* BaIn<sub>2</sub>La<sub>2</sub>O<sub>7</sub> (P4<sub>2</sub>/mnm): r2SCAN with HSE06 band edges p-type pinning level above the valence band edge 0.81 eV, n-type Fermi-level limit below the conduction band edge 1.06 eV
* weberite-type O<sub>7</sub>TaY<sub>3</sub> (C222<sub>1</sub>): r2SCAN with HSE06 band edges p-type pinning level above the valence band edge 1.33 eV, n-type Fermi-level limit below the conduction band edge 0.99 eV
* CdGa4As4Se (R3m): r2SCAN with HSE06 band edges p-type pinning level above the valence band edge -0.10 eV, n-type Fermi-level limit below the conduction band edge -0.31 eV
* chalcopyrite GaSb<sub>0.5</sub>As<sub>0.5</sub>: r2SCAN+rVV10 with HSE06 band edges p-type pinning level above the valence band edge -0.88 eV, n-type Fermi-level limit below the conduction band edge -0.20 eV
* Al<sub>2</sub>Mg<sub>2</sub>S<sub>5</sub> (P-3m1): r2SCAN+rVV10 with HSE06 band edges p-type pinning level above the valence band edge 0.95 eV, n-type Fermi-level limit below the conduction band edge 0.74 eV
* rhombohedral Bi2Se3 (R-3m): r2SCAN+rVV10 with HSE06 band edges p-type pinning level above the valence band edge -0.11 eV, n-type Fermi-level limit below the conduction band edge -0.31 eV
* Bi<sub>2</sub>In<sub>4</sub>S<sub>9</sub> (P-3c1): r2SCAN with HSE06 band edges p-type pinning level above the valence band edge 0.46 eV, n-type Fermi-level limit below the conduction band edge 0.31 eV
* B<sub>3</sub>BiF<sub>12</sub> (P6<sub>3</sub>/m): r2SCAN with HSE06 band edges (remark: only lower bounds) p-type pinning level above the valence band edge 1.03 eV
* NOSe<sub>2</sub>Tb<sub>3</sub> (C2/m): r2SCAN with HSE06 band edges p-type pinning level above the valence band edge 1.50 eV, n-type Fermi-level limit below the conduction band edge 0.09 eV
* ordered Ga<sub>0.875</sub>Al<sub>0.125</sub>As (F-43m): r2SCAN with HSE06 band edges p-type pinning level above the valence band edge -0.66 eV, n-type Fermi-level limit below the conduction band edge -0.31 eV
* spinel MgS<sub>4</sub>Y<sub>2</sub>: r2SCAN with HSE06 band edges p-type pinning level above the valence band edge 0.76 eV, n-type Fermi-level limit below the conduction band edge -0.68 eV
* CdP2 (Pna21): r2SCAN with HSE06 band edges p-type pinning level above the valence band edge -0.31 eV, n-type Fermi-level limit below the conduction band edge 0.00 eV
* AlLa<sub>3</sub>O<sub>6</sub> (Cmc2<sub>1</sub>): r2SCAN with HSE06 band edges p-type pinning level above the valence band edge 1.05 eV
* ordered MgSiAs<sub>1.5</sub>P<sub>0.5</sub> (C2): r2SCAN with HSE06 band edges p-type pinning level above the valence band edge 0.11 eV, n-type Fermi-level limit below the conduction band edge -0.01 eV
* CdGa4As4S (R3m): r2SCAN with HSE06 band edges p-type pinning level above the valence band edge -0.24 eV, n-type Fermi-level limit below the conduction band edge -0.17 eV
* ordered Mg<sub>0.5</sub>Cd<sub>0.5</sub>Te (R3m): r2SCAN+rVV10 with HSE06 band edges p-type pinning level above the valence band edge 0.06 eV, n-type Fermi-level limit below the conduction band edge -0.05 eV
* 2H-CuO<sub>2</sub>Y: r2SCAN with HSE06 band edges (remark: only lower bounds) p-type pinning level above the valence band edge -0.06 eV, n-type Fermi-level limit below the conduction band edge 1.69 eV
* CN<sub>2</sub>OSr<sub>2</sub> (R-3m): r2SCAN with HSE06 band edges p-type pinning level above the valence band edge 1.52 eV, n-type Fermi-level limit below the conduction band edge 0.69 eV
* CuP10 (P-1): r2SCAN+rVV10 with HSE06 band edges p-type pinning level above the valence band edge -0.47 eV, n-type Fermi-level limit below the conduction band edge 0.31 eV
* ordered Sn<sub>0.5</sub>Ge<sub>0.5</sub>Te (R3m): r2SCAN+rVV10 with HSE06 band edges p-type pinning level above the valence band edge -0.26 eV, n-type Fermi-level limit below the conduction band edge 0.38 eV
* LiTbSe2 (R-3m): r2SCAN with HSE06 band edges p-type pinning level above the valence band edge 0.51 eV, n-type Fermi-level limit below the conduction band edge -0.42 eV
* CsHoK<sub>2</sub>O<sub>8</sub>P<sub>2</sub> (P-3m1): r2SCAN with HSE06 band edges (remark: only lower bounds) p-type pinning level above the valence band edge 0.22 eV, n-type Fermi-level limit below the conduction band edge 1.84 eV
* Au<sub>2</sub>O<sub>4</sub>Sr (I4<sub>1</sub>/a): r2SCAN with HSE06 band edges p-type pinning level above the valence band edge -0.98 eV, n-type Fermi-level limit below the conduction band edge -0.19 eV
* Al<sub>2</sub>Ge<sub>2</sub>O<sub>7</sub> (C2/c): r2SCAN with HSE06 band edges (remark: only lower bounds) p-type pinning level above the valence band edge 1.84 eV